Computed values

We ran r2SCAN on the B-vacancy pair (B_{Ge}–V_{Si}) in zinc-blende Si0.5Ge0.5 [#216] (an ordered alloy, charge -1, C3v symmetry, local vibrational mode: the 2nd highest of 3, in a phonon gap) (remark: the ground state's spin is unsure; another spin is lower in r2SCAN) and found that its share of the mode's kinetic energy (on a nearby Ge, the 3rd highest in share of 3 such) is 0.06 and its angle of the motion from a ⟨111⟩ direction (for the defect's B) is 1 degrees.
We ran r2SCAN molecular dynamics on the recoil ejection of O from the surface of bare bixbyite In2O3(111) (PKA: outermost O, 3 O-In bonds to the surface, recoil energy 7.885 eV at polar angle 50° from the outward normal, random unblocked azimuth, 1.78 nm² cell, 0 K, single MD trajectory) and found that its kinetic energy of the O along the normal (at 8.68 fs) is 2.63 eV, its kinetic energy of the O along the normal (at 19.33 fs) is 1.57 eV, its kinetic energy of the O along the normal (at 32.54 fs) is 0.78 eV and its kinetic energy of the O along the normal (at 52.5 fs) is 0.37 eV.
When Sc on Hf's site next to W on Hf's site in monoclinic HfO2 [P21/c] (charge -1, spin 1, about C1 symmetry, nucleus: Hf with 7 O at 2.05 to 2.25 Å, 3.41 Å from the atom with the most spin) is calculated with PBEsol on HSE06 geometries, the net spin on the atom (in its Voronoi cell) is 0.009 electrons.
When the reaction Mg(acnac)* + F* + Hacnac(g) → Mg(acnac)2* + HF(g) (acnac = 4-iminopent-2-en-2-olate) at a top Mg atom (originally bonded to 5 F) on MgF2(110) (surface unit cell of 1.58 nm²) is calculated with RPBE//r2SCAN+rVV10 (remark: not checked against measurements; a state may be metastable), the reaction energy of the ligand's uptake is 2.62 eV.
We ran harmonic transition-state theory on RPBE//rev-vdW-DF2 on adsorbed CO2 → adsorbed CO + adsorbed O on η2-CuAl(001) with Al/Cu termination, lattice axes labelled so that b < c < a and found that its log10 of the forward rate constant in s⁻¹ (200 °C) is 6.5, its log10 of the forward rate constant in s⁻¹ (300 °C) is 7.8, its log10 of the forward rate constant in s⁻¹ (400 °C) is 8.6, its log10 of the backward rate constant in s⁻¹ (300 °C, per site at unit coverages) is 6.4 and its log10 of the reaction probability per collision from the gas (300 °C) is -2.3.
We ran binary-encounter-Bethe (BEB) theory on G0W0 levels//ωB97X-D3(BJ) on gaseous PO2Cl (name: chlorodioxophosphorus) (remark: not checked against measurements) and found that its electron-impact ionization rate coefficient (Maxwellian electrons, kT = 2 eV) is 5.8e-17 m³/s, its electron-impact ionization rate coefficient (Maxwellian electrons, kT = 3 eV) is 7.6e-16 m³/s, its electron-impact ionization rate coefficient (Maxwellian electrons, kT = 5 eV) is 7e-15 m³/s and its electron-impact ionization rate coefficient (Maxwellian electrons, kT = 10 eV) is 4.6e-14 m³/s.
We ran rev-vdW-DF2 on the reaction SiH3CH3* → SiH2CH3* + H* on Si-terminated MnP-type RhSi(011) (axes b < a < c) precovered with 8.8 Cl per nm² (1.58 nm² surface supercell) (remark: this method missed its lab check on clean surfaces' barriers) and found that its reverse activation barrier from the separately adsorbed products is 0.92 eV and its energy of the transition state relative to the gas-phase reactant is -0.26 eV.
When the reactant complex of the gas-phase reaction MoO2(acac)2 + cyclo[NHSiH2NHSiH2] → MoO2(NHSiH2NHSiH2OC(CH3)(CHC(O)(CH3)))(acac) (singlet; second reactant: a molecular model of a silazane ring of two Si; surface modeled: silicon nitride; acac: acetylacetonate) is calculated with r2SCAN-D4//ωB97X-D3(BJ) (remark: not checked against measurements; a structure keeps a stray imaginary mode), the enthalpy at 298 K relative to the separated reactants is -32.9 kJ/mol.
When the aqueous cleavage of the Si-O bond of Si(OH)3-OB(OH)3⁻ (a cluster model of borosilicate glass) by two HF (explicit solvation by 3 extra waters, 1 molar etchant in preassociated form, associative channel) is calculated with ωB97M-V/SMD//B3LYP-D4 (remark: this method missed its lab check), the Gibbs energy barrier at 25 °C (largest rise from the reactants or any minimum reached first) is 56.5 kJ/mol and the log10 of the Eyring rate per bond in s⁻¹ (25 °C, 1 mol/L of preassociated etchant) is 2.9.
We ran a mean-field microkinetic model on RPBE//rev-vdW-DF2 (worse than guessing on published processes) on WCl5 + O2 + NH3 thermal ALD of W on an W(110) substrate, reactants dosed in the order listed (doses: 10 Pa for 2 s then 100 Pa for 10 s then 100 Pa for 10 s, with 5 s purges) (remark: this model missed its lab check; saturation is unsure, as dense layers rebuild the surface; no growth of W, with solid WO3 favoured; that may be false, as this functional puts deposition too far uphill) and found that its net W growth per cycle (100 °C) is 0.00 atoms/nm², its net W growth per cycle (200 °C) is 0.00 atoms/nm² and its net W growth per cycle (300 °C) is 0.00 atoms/nm².
When the ligand transfer F* + Al(CH3)3 → CH3* + AlF(CH3)2, which hands CH3 to a top Y atom (originally bonded to 3 O and 3 F) on fluorinated Y2O3(111) surface of the bixbyite phase at a F coverage of 3.1 nm⁻² (surface unit cell of 1.94 nm²) is calculated with r2SCAN+rVV10 (remark: the saddle may be that of another motion), the C-Y distance at the transition state (a bond that the reaction forms) is 2.59 Å, the Al-F distance at the transition state (a bond that the reaction forms) is 1.74 Å, the Al-C distance at the transition state (a bond that the reaction breaks) is 2.40 Å, the F-Y distance at the transition state (a bond that the reaction breaks) is 4.61 Å and the lower bound on the transition state's imaginary frequency is 34 cm-1.
We ran RPBE on r2SCAN geometries on Ir migration by the vacancy mechanism in PtAl2 [Fm-3m] (on Al's site, paired with a vacancy of Al, rich limits set by the pure elements or spontaneous vacancies, ignoring other compounds) (remark: the same calculation in r2SCAN missed its lab check; diffusion in real samples may be far faster) and found that its activation energy of diffusion with equilibrium vacancies (Pt-rich) is 1.92 eV and its activation energy of diffusion with equilibrium vacancies (Al-rich) is 3.24 eV.